{"compound": "Cu", "space_group": "Fm-3m", "system": "[001] step on the (110) surface, non-reconstructed (210) vicinal slab, 1 ML step height, 3.8 Å terrace width", "method": "RPBE on rescaled PBEsol geometries", "remark": "the same calculation in r2SCAN+rVV10 missed its lab check", "step formation energy E_step per unit cell along the step [meV]": 122, "E_step per unit length [meV/Å]": 33.2}
{"compound": "AlNi", "space_group": "Pm-3m", "system": "[1-11] step on the (110) surface, non-reconstructed (6 5 -1) vicinal slab, 1 ML step height, 12.9 Å terrace width", "method": "GGA-PBEsol", "remark": "the same calculation in r2SCAN+rVV10 missed its lab check", "step formation energy E_step per unit cell along the step [meV]": 686, "E_step per unit length [meV/Å]": 138.3}
{"compound": "MoSi2", "system": "[1-11] step on the (110) surface, C11b structure, unreconstructed, one layer high, from the vicinal (2 1 -1) surface with terraces 5.9 Å wide, lowest-energy edge termination in PBEsol at midway chemical potentials, whose least coordinated atom is Si with 5 neighbours, stoichiometric", "method": "GGA-PBEsol", "remark": "the same calculation in r2SCAN+rVV10 missed its lab check", "step formation energy E_step per unit cell along the step [meV]": 561, "E_step per unit length [meV/Å]": 124.3}
{"compound": "CoSi2", "system": "densely packed, square-faceted A step on the (111) facet, CaF2-type, no reconstruction, vicinal (112) with 8.7 Å wide terraces ending in a complete Si-Co-Si trilayer, step one trilayer high, lowest-energy edge (PBEsol, mid-range μ), minimum edge CN = 5 on Si, +1 Si per period vs. bulk plus terraces", "method": "RPBE on rescaled PBEsol geometries", "remark": "the same calculation in r2SCAN+rVV10 missed its lab check", "step formation energy per period at chemical potentials midway between the elemental limits [meV]": 814, "step line energy at the midpoint of the chemical potential range bounded by the pure elements [meV/Å]": 213.9, "step energy per repeat unit under Co-rich conditions (Δμ_Co = 0 relative to elemental Co) [meV]": 1132, "step energy per repeat unit under Si-rich conditions (Δμ_Si = 0 relative to elemental Si) [meV]": 496}
{"compound": "Ru", "space_group": "P63/mmc", "system": "ledge along [1-210] characteristic of vicinal planes tilted towards (10-10) from the (10-11) face, monolayer-high step on the unreconstructed (30-32) vicinal surface, 13.4 Å wide terraces with closely spaced top two planes, PBEsol minimum-energy edge termination with 8-fold coordinated Ru as its least coordinated atom", "method": "r²SCAN+rVV10 on rescaled PBEsol geometries", "remark": "this method missed its lab check; depends on the convention for the terraces' area, here their perpendicular projection", "step formation energy E_step per unit cell along the step [meV]": 308, "E_step per unit length [meV/Å]": 114.0}
{"compound": "NiSi2", "system": "open step edge parallel to [11-2] between (111) terraces, fluorite structure, unreconstructed, terrace ending in a whole Si-Ni-Si layer, one layer high, from the vicinal (021) surface with terraces 3.8 Å wide, second lowest-energy edge termination in PBEsol at midway chemical potentials, whose least coordinated atom is Ni with 4 neighbours, with 1 fewer Si atom per period than the crystal and its terraces would have", "method": "r²SCAN+rVV10 on rescaled PBEsol geometries", "remark": "this method missed its lab check", "step formation energy per period at chemical potentials midway between the elemental limits [meV]": 1228, "step line energy at the midpoint of the chemical potential range bounded by the pure elements [meV/Å]": 186.5, "step energy per repeat unit under Ni-rich conditions (Δμ_Ni = 0 relative to elemental Ni) [meV]": 956, "step energy per repeat unit under Si-rich conditions (Δμ_Si = 0 relative to elemental Si) [meV]": 1499}
{"compound": "Mo", "space_group": "Im-3m", "system": "[-111] step on the (211) surface, non-reconstructed (523) vicinal slab, 1 ML step height, 11.1 Å terrace width", "method": "r²SCAN+rVV10 on rescaled PBEsol geometries", "remark": "this method missed its lab check", "step formation energy E_step per unit cell along the step [meV]": 205, "E_step per unit length [meV/Å]": 75.0}
{"compound": "RuAl", "space_group": "Pm-3m", "system": "step along [011] on the Al-ended (100) surface, unreconstructed, one layer high, from the vicinal (3 -1 1) surface with terraces 6.3 Å wide, lowest-energy edge termination in PBEsol at midway chemical potentials, whose least coordinated atom is Al with 6 neighbours, stoichiometric", "method": "LDA on rescaled PBEsol geometries", "remark": "the same calculation in r2SCAN+rVV10 missed its lab check", "step formation energy E_step per unit cell along the step [meV]": 1357, "E_step per unit length [meV/Å]": 324.0}
{"compound": "TiN", "space_group": "Fm-3m", "system": "open step edge running parallel to [11-2] on N-terminated (111) terraces, unreconstructed, one layer high, from the vicinal (153) surface with terraces 4.5 Å wide, second lowest-energy edge termination in PBEsol at midway chemical potentials, whose least coordinated atom is N with 2 neighbours, stoichiometric", "method": "RPBE on rescaled PBEsol geometries", "remark": "the same calculation in r2SCAN+rVV10 missed its lab check; a single point with large forces left, so relaxing it would change the energy; may include a rearrangement that the flat terrace's cell can't make; the unreconstructed terrace may be unstable against steps", "step formation energy E_step per unit cell along the step [meV]": 749, "E_step per unit length [meV/Å]": 142.8}
{"compound": "Al", "space_group": "Fm-3m", "system": "densely packed, square-faceted A step on the (111) facet, non-reconstructed (223) vicinal slab, 1 ML step height, 11.5 Å terrace width", "method": "r²SCAN+rVV10 on rescaled PBEsol geometries", "remark": "this method missed its lab check; not converged with the slab's thickness or the k-mesh", "step formation energy E_step per unit cell along the step [meV]": 278, "E_step per unit length [meV/Å]": 98.8}